Simulation summary

[PBE] MgZnSe2 in P3m1: volume = 25 Å³ per atom
[MACE-MPA-0 (machine-learned potential)] FeCoB2 in Pmc21, (010) surface, 11.7 Å film: surface energy = 2.9 J/m²
[r2SCAN] B20 nickel monosilicide, Pt dopant on a Ni site, 1 in 16: density of states within about 0.4 eV of the Fermi level = 0.338 states/eV per atom
[PBE] W2AlGaB2 in C2, Zn dopant on an Al site, 1 in 5: density of states within about 0.4 eV of the Fermi level = 0.208 states/eV per atom
[LDA] zinc-blende HgSe in F-43m, neutral Se vacancy, 32-atom cell, Hg-rich (remark: doubtful: it includes the strain energy of another functional's geometry): formation energy = 1.5 eV
[LDA] LaMnSi in P4/nmm, In dopant on a Si site, 25% In: density of states within about 0.4 eV of the Fermi level = 1.084 states/eV per atom, spin polarisation near the Fermi level = -29.08 %, net spin moment of the cell = 6.972 μB, largest spin moment on one atom = 1.807 μB
[HSE06@PBE] arsenic triselenide, two-dimensional crystal: ionization energy = 5.6 eV
[r2SCAN] BaPtSi3(100) surface in I4mm, 4.4 Å film: work function = 3.6 eV
[PET-MAD-S 1.6 (machine-learned potential)] C54 titanium disilicide(001) surface, 4.3 Å film: surface energy = 1.9 J/m²
[PBEsol] HfZrTi2O8 in P2 (remark: doubtful: it includes the strain energy of another functional's geometry): formation energy = -3.3 eV per atom
[r2SCAN] Na2S in Pnma, (001) surface, 16.6 Å film: electron affinity = 1.6 eV
[PBE+D3(BJ)] MoSSe in P-3m1, two-dimensional crystal, 4 layers: ionization energy = 4.6 eV
[PBE+D3(BJ)] 8H-zinc sulfide, Se dopant on a S site (site 2 of 4), 1 in 24 (remark: doubtful: it includes the strain energy of another functional's geometry): substitution energy = 0.5 eV
[PBE] InAlO3 in Cc: electron effective mass = 0.39 electron masses
[PBEsol] Al4N3P(11-20) surface in P3m1, 4.9 Å film: surface energy = 1.3 J/m²
[PW91] TaNbN2 in P-6m2: density of states within about 0.4 eV of the Fermi level = 0.191 states/eV per atom
[BLYP+D3] Bi4I3Br in Cm, Si dopant on a Bi site (site 3 of 4), 1 in 12: net spin moment of the cell = 0.998 μB, largest spin moment on one atom = 0.327 μB
[LDA] Cd5ZnO6 in P-3m1, neutral Zn-on-Cd antisite (site 2 of 3), 36-atom cell, from the pure elements (remark: doubtful: it includes the strain energy of another functional's geometry): formation energy = -0.2 eV
[PBE+U] Hf2ZrTiO8 in P-4m2, N dopant on an O site (next to 2 Hf and 1 Ti), 1 in 16: calculated widest gap near the Fermi level = 1.988 eV, calculated gap between filled and empty levels = 0.119 eV
[HSE06] Na3Cl2Br in P-6m2, (11-20) surface, 4.0 Å film: calculated band gap = 6.0 eV
[optB86b-vdW] Mg3Al2Cd2 in Cm: density of states within about 0.4 eV of the Fermi level = 0.378 states/eV per atom
[revPBE+D3(BJ)] Ba2Bi3 in Immm, (010) surface, 3.9 Å film: density of states within about 0.2 eV of the Fermi level = 1.249 states/eV per atom
[PBE] Sc3In2N5(110) surface in I4/mmm, 9.2 Å film: calculated band gap = 0.7 eV
[PBE] Zr2S2SeTe, neutral vacancy on the S sublattice (site 2 of 2) in a sheet, 36-atom cell: height between the outermost atoms = 3.383 Å, mean outward shift of the defect site's first shell of neighbours = 0.455 Å, largest shift of a host atom = 0.465 Å
[rev-vdW-DF2] silicon(110) surface, 5.8 Å film, hydrogen-capped: electron affinity = 3.5 eV
[LAK] BST50 in P4mm, neutral vacancy on the Ba sublattice, 40-atom cell, from the pure elements (remark: doubtful: it includes the strain energy of another functional's geometry): formation energy = 9.2 eV
[PBE+D3] Cs3KPb2O6 in Pm (remark: doubtful: it includes the strain energy of another functional's geometry): formation energy = -1.3 eV per atom
[PBE+D3] Cs2SnGeCl6 in P4/mmm: volume = 33 Å³ per atom
[PBEsol] MnP-type palladium monogermanide(001) surface, 9.3 Å film: density of states within about 0.2 eV of the Fermi level = 0.544 states/eV per atom
[PBE] D019 MgCd3(0001) surface, 5.0 Å film: calculated band gap = 0.0 eV; vs measured: bulk MgCd3 (DO_19, P63/mmc): band gap 0 eV (a metal, no gap)
[PBE] Ga2Al3As3Sb2(11-20) surface in R3m, 8.3 Å film: electron affinity = 4.1 eV
[PBEsol] tetragonal zirconia, Nb dopant on a Zr site, 1 in 8: net spin moment of the cell = 1 μB